Simulation summary

When GaN with an amorphous Hf0.9Si0.1O1.71N0.19 overlayer is calculated with DFT-r2SCAN (remark: a learned potential made the glass), the insulator density is 8.525 g/cm³ and the insulator's optical permittivity is 4.188.
When AlInP2(001) [P-4m2] [zincblende (100)] on BeTe(100) [F-43m], fit 2 is calculated with r2SCAN+rVV10 with dielectric-dependent hybrid r2SCAN band edges (remark: not checked against measurements), the valence offset (film less substrate) is -0.73 eV and the conduction offset (film less substrate) is -1.08 eV.
We ran r2SCAN+rVV10 on a film of YOF(01-12) [R-3m] on Fe(110) [Im-3m] (remark: an idealized interface; this method failed its lab check) and found that its inverse interface capacitance with frozen ions is -1.0 m²/F and its added equivalent oxide thickness with frozen ions is -0.3 Å.
We ran r2SCAN+rVV10 on Pnma SrNbO3(100) on P-4m2 InGaSb2(100) [zincblende (110)] (remark: this method failed a lab check: work of separation) and found that its work of separation is 1.39 J/m².